| Formula | Space group | Case | Method | Remark | Electron affinity χ [eV] |
|---|---|---|---|---|---|
| chalcopyrite AgGaSe2 | I-42d | (110) surface, 4.2 Å film | GGA-PBEsol | - | 3.79 |
| MgSnGe2O4 | - | sheet | r²SCAN | doubtful | 2.61 |
| rutile magnesium fluoride (001) | P42/mnm | 6.2 Å film | LDA | - | 2.41 |
| BiSb (bismuth antimonide) | R3m | (11-20) facet, 13.3 Å film | GGA-PBE | - | 4.18 |
| WSeTe | - | sheet, under +1.2% of biaxial strain in its plane | HSE06@PBE | doubtful | 3.57 |
| SnZnSe2 | R3m | sheet, 1 layer | r²SCAN | doubtful | 4.99 |
| rutile germania (001) | - | 5.8 Å film | GGA-PBE | - | 5.77 |
| 3R-tungsten disulfide | - | sheet, 2 layers | LDA | doubtful | 4.08 |
| Cs2GeF6 (cesium hexafluorogermanate) | Fm-3m | (110) facet, 13.0 Å film | GGA-PBE | - | 2.20 |
| SnS2 | - | neutral Sn-on-S antisite in a sheet, 36-atom cell | GGA-PBEsol | doubtful | 5.37 |
| Sb2SSeTe | R3m | sheet, 3 layers | PBE+D3(BJ) | doubtful | 4.51 |
| In2SeS | - | neutral S-on-Se antisite in a sheet, 36-atom cell | HSE03 | doubtful | 4.17 |